Calculated properties

gaseous SiH(OH)⁻ (doublet, anion of: hydrido(hydroxo)silicon) was studied in ωB97X-D3(BJ), where its harmonic wavenumber of normal mode 1 of 6 in order of increasing frequency equals 342 cm^-1, its harmonic wavenumber of normal mode 2 of 6 in order of increasing frequency equals 678 cm^-1, its harmonic wavenumber of normal mode 3 of 6 in order of increasing frequency equals 754 cm^-1, its harmonic wavenumber of normal mode 4 of 6 in order of increasing frequency equals 963 cm^-1, its harmonic wavenumber of normal mode 5 of 6 in order of increasing frequency equals 1898 cm^-1 and its harmonic wavenumber of normal mode 6 of 6 in order of increasing frequency equals 3911 cm^-1.